Simulation summary

rhombohedral barium titanate, [0001] axis strained uniaxially by -3% by DFT-PBEsol => average strain perpendicular to the loading direction 0.456 %
GaAl2P2Sb (P3m1), +3% uniaxial strain along [0001] by DFT-PBEsol => average strain perpendicular to the loading direction -0.572 %